GaScN2 [#115], neutral point defect H_i, 32-atom supercell
functional: GGA-PBE
maximum change in position of a host atom: 0.208 Å

Al2NP [#156], neutral point defect O_i, (0001) biaxial strain ε = -2% (indexed on the ordered crystal's axes), 36 atoms per cell
functional: GGA-PBEsol
maximum change in position of a host atom: 0.581 Å

SnGe3 [#115], neutral point defect Li_i, 32-atom supercell
functional: GGA-PBE
maximum change in position of a host atom: 0.050 Å

SnGeSi10 [#1], neutral point defect H_i, 24-atom supercell
functional: GGA-PBE
maximum change in position of a host atom: 0.542 Å

tetragonal PbTiO3 [P4mm], neutral Ti interstitial, 30-atom cell
functional: GGA-PBE
maximum change in position of a host atom: 0.932 Å

GeSi3O8 [#65], neutral point defect O_i, 24-atom supercell
functional: r²SCAN
maximum change in position of a host atom: 0.682 Å

GeSi2N4 [#11], neutral point defect H_i, 28-atom supercell
functional: LDA
maximum change in position of a host atom: 0.688 Å

Li5SbO5 [#12], neutral point defect H_i, 44-atom supercell
functional: GGA-PBEsol
maximum change in position of a host atom: 0.317 Å

Ga4Se3S [#156], neutral point defect H_i, 32-atom supercell
functional: PBE+D3(BJ)
maximum change in position of a host atom: 0.534 Å

AlGaB4N6 [#6], neutral point defect F_i, 24-atom supercell
functional: r²SCAN
maximum change in position of a host atom: 0.154 Å

Co3S4 [#141], neutral point defect O_i, 28-atom supercell
functional: GGA-PBEsol
maximum change in position of a host atom: 0.170 Å

WMoO6 [P4cc], neutral O vacancy (next to 1 W), 32-atom cell
functional: GGA-PBEsol
remark: doubtful: the cell's symmetry or starting geometry may have kept it from a lower structure
maximum change in position of a host atom: 0.542 Å

HfWN2 [P-6m2], neutral B interstitial, 32-atom cell
functional: GGA-PBE
maximum change in position of a host atom: 1.631 Å

Mg2TiSiO6 [#8], neutral point defect Vac_O (next to 1 Si), 30-atom supercell
functional: GGA-PBE
maximum change in position of a host atom: 0.308 Å

SiC [Imm2], neutral C interstitial, under -3% of biaxial strain in the (110) plane, 32-atom cell
functional: GGA-PBEsol
maximum change in position of a host atom: 0.648 Å

γ-ZrH [P42/mmc], neutral H interstitial, 32-atom cell
functional: GGA-PBEsol
maximum change in position of a host atom: 0.047 Å

YScTa2O8 [#3], neutral point defect Vac_O (next to 1 Ta), 24-atom supercell
functional: GGA-PBE
maximum change in position of a host atom: 0.095 Å

WZ AlAs, neutral point defect H_i, 36-atom supercell
functional: GGA-PBEsol
maximum change in position of a host atom: 0.455 Å

cubic SrTiO3, neutral point defect O_i, 40-atom supercell
functional: r²SCAN
maximum change in position of a host atom: 0.312 Å

Ta3NbN4O4 [Cm], neutral O vacancy (site 4 of 4), 36-atom cell
functional: r²SCAN
maximum change in position of a host atom: 0.171 Å

In7PAs6 [#146], neutral point defect Cu_i, 28-atom supercell
functional: r²SCAN
maximum change in position of a host atom: 0.068 Å

Ge2SSe [#8], neutral point defect Ge_i, 36-atom supercell
functional: GGA-PBEsol
maximum change in position of a host atom: 0.952 Å

KInS2 [#166], neutral point defect F_i, 28-atom supercell
functional: GGA-PBE
maximum change in position of a host atom: 0.355 Å

WMo3S8 [Imm2], neutral S interstitial, 24-atom cell
functional: PBE+D3(BJ)
maximum change in position of a host atom: 0.983 Å

CoNiAl2 [#123], neutral point defect H_i, 32-atom supercell
functional: GGA-PBE
maximum change in position of a host atom: 0.108 Å

WMo3Se4Te4 [P3m1], neutral W interstitial, 36-atom cell
functional: rVV10
maximum change in position of a host atom: 1.467 Å

SnMoS4 [#187], neutral point defect Sn_i, 24-atom supercell
functional: rev-vdW-DF2
maximum change in position of a host atom: 0.673 Å

GeSi5 [#164], neutral point defect Cu_i, 48-atom supercell
functional: GGA-PBE
maximum change in position of a host atom: 0.063 Å

YAl3O6 [R3], neutral H interstitial, 40-atom cell
functional: LDA
maximum change in position of a host atom: 0.124 Å

RbSbF6 [#148], neutral point defect Vac_F, 24-atom supercell
functional: GGA-PBEsol
remark: doubtful
maximum change in position of a host atom: 0.267 Å

Hf2ZrCN2 [P3m1], neutral N interstitial, 24-atom cell
functional: GGA-PBEsol
maximum change in position of a host atom: 0.181 Å

rock-salt HfN [Fm-3m], neutral C interstitial, 32-atom cell
functional: r²SCAN
maximum change in position of a host atom: 1.389 Å